Simulation summary

Within HSE06 ΔSCF on r2SCAN+rVV10 geometries, a surface Ga atom (bonded to 3 O, and to C of the adsorbate; 1.0 Å below the adsorbate-free surface's top heavy atom) beside reacted GaMe3 (split into C2H6Ga (on O) and CH3 (on Ga)) on amorphous InGaZnO₄ surface with OH at an areal density of 6.9 nm⁻² (0.86 nm⁻² coverage) (remark: its lab check passed, but had no case like this; one small patch, and a learned potential made the glass; the surface is metastable, as it has a lower form; other products may be lower) is found to have a Ga 2p3/2 binding energy shift relative to the substrate peak of -0.02 eV.